Computed values

crystal, space group, method, result
Co4PdPt4, I4/mmm, r2SCAN meta-GGA, avg. Bader vol. (Co) 10.3 Å3; avg. Bader vol. (Pd) 14.2 Å3; avg. Bader vol. (Pt) 16.5 Å3
Cs2Ba2(CO3)3, I213, r2SCAN meta-GGA, avg. Bader vol. (Cs) 34.8 Å3; avg. Bader vol. (Ba) 24.6 Å3; avg. Bader vol. (C) 3.1 Å3; avg. Bader vol. (O) 16.7 Å3
Sc3MgC, Pm-3m, r2SCAN meta-GGA, avg. Bader vol. (Sc) 14.4 Å3; avg. Bader vol. (Mg) 34.3 Å3; avg. Bader vol. (C) 20.4 Å3
ordered Na0.625Li0.375Cl, R-3m, r2SCAN meta-GGA, avg. Bader vol. (Na) 8.8 Å3; avg. Bader vol. (Li) 3.9 Å3; avg. Bader vol. (Cl) 33.2 Å3
Ti8NiCu3, P4/mmm, r2SCAN meta-GGA, avg. Bader vol. (Ti) 13.0 Å3; avg. Bader vol. (Ni) 17.5 Å3; avg. Bader vol. (Cu) 18.1 Å3
In2Sn2Te5, C2/m, r2SCAN+rVV10, avg. Bader vol. (In) 25.4 Å3; avg. Bader vol. (Sn) 25.8 Å3; avg. Bader vol. (Te) 44.2 Å3
Ba2AcNbO6, R-3, r2SCAN meta-GGA, avg. Bader vol. (Ba) 24.1 Å3; avg. Bader vol. (Ac) 20.8 Å3; avg. Bader vol. (Nb) 8.9 Å3; avg. Bader vol. (O) 15.0 Å3
Sc2PtSi, P21/m, r2SCAN meta-GGA, avg. Bader vol. (Sc) 11.1 Å3; avg. Bader vol. (Pt) 28.5 Å3; avg. Bader vol. (Si) 24.3 Å3
In4HfTe4, R-3, r2SCAN+rVV10, avg. Bader vol. (In) 27.7 Å3; avg. Bader vol. (Hf) 15.2 Å3; avg. Bader vol. (Te) 38.5 Å3
Fe2CrCl8, Cm, r2SCAN+U+rVV10, avg. Bader vol. (Fe) 12.0 Å3; avg. Bader vol. (Cr) 9.2 Å3; avg. Bader vol. (Cl) 30.0 Å3
Rb2Cu2NiCl6, P-1, r2SCAN+U+rVV10, avg. Bader vol. (Rb) 27.4 Å3; avg. Bader vol. (Cu) 15.3 Å3; avg. Bader vol. (Ni) 10.2 Å3; avg. Bader vol. (Cl) 28.2 Å3
Ag5GaAl6, C2/m, r2SCAN meta-GGA, avg. Bader vol. (Ag) 20.5 Å3; avg. Bader vol. (Ga) 19.3 Å3; avg. Bader vol. (Al) 12.8 Å3